We ran DFT (r2SCAN) on hexagonal Zr2SnB (P63/mmc) and found that its enthalpy of formation is -0.7 eV per atom.